Calculated properties

- free-standing (011) slab of polar orthorhombic (Pca21) ZrO2 with 8 cation layers, 1 by 2 cell, polar axis c, positive face gains 1 F⁻ and negative face has as many O swapped out for F per 76 Å² cell: PBEsol on r2SCAN+rVV10 geometries (remark: not checked against measurements; it may have no barrier to the lower form; only metastable) E_vac(P+ face) − E_vac(P− face) 0.18 eV
- free-standing (101) slab of polar orthorhombic (Pca21) HfO2 with 8 cation layers, polarization along c, per 36 Å² cell: 4 H2O on each side, 1 H⁺ removed from the positive side and added to the negative side: LDA on r2SCAN+rVV10 geometries (remark: not checked against measurements; some molecules are loosely bound and turn easily; sensitive to the arrangement of H) E_vac(P+ face) − E_vac(P− face) 1.42 eV